Simulation summary

Q: What does r²SCAN give for an unsupported (001) film with a thickness of 0.55 nm, made of zirconium silicide (ZrSi2) (space group Cmcm) (3-layer slab)?
A: The relaxed interlayer spacing (layers 1 and 2 from the top) is 1.807 Å and the relaxed interlayer spacing (layers 2 and 3 from the top) is 1.807 Å.

Q: What does r²SCAN give for an unsupported (001) film with a thickness of 0.4 nm, made of platinum silicide (Pt2Si) (space group I4/mmm) (3-atomic-layer slab with two Si-terminated surfaces)?
A: The relaxed interlayer spacing (layers 1 and 2 from the top) is 1.430 Å and the relaxed interlayer spacing (layers 2 and 3 from the top) is 1.430 Å.

Task: estimate the r²SCAN result for an unsupported (110) film with a thickness of 1.01 nm, made of Nb-Al compound Nb3Al (space group Pm-3n) (11-atomic-layer slab, Nb-terminated on both sides, unrelaxed spacing of 0.92 Å to the subsurface Al layer) (remark: magnetic here, unlike the bulk, perhaps spuriously).
Answer: relaxed interlayer spacing (layers 1 and 2 from the top) 0.794 Å, relaxed interlayer spacing (layers 2 and 3 from the top) 0.891 Å and relaxed interlayer spacing (layers 3 and 4 from the top) 0.893 Å

Task: estimate the r²SCAN result for an unsupported (101) film with a thickness of 1.19 nm, made of molybdenum silicide (MoSi2) (space group I4/mmm) (12-atomic-layer slab, Si-terminated on both sides, unrelaxed spacing of 0.99 Å to the subsurface Mo layer, ordered O adlayer of 7.4 atoms/nm² on the top surface).
Answer: relaxed interlayer spacing (layers 1 and 2 from the top) 1.013 Å, relaxed interlayer spacing (layers 2 and 3 from the top) 0.918 Å and relaxed interlayer spacing (layers 3 and 4 from the top) 1.019 Å